First-principles data

Q: What does DFT-LDA give for CuSbBr₄ (P2/m, monoclinic) (pressure: 4 GPa)?
A: The mean atomic volume is 24 Å³/atom.

Task: estimate the rev-vdW-DF2 result for MoTeO₆ (Pmn2₁, orthorhombic) (-2% isotropic strain within the (010) plane).
Answer: mean atomic volume 12 Å³/atom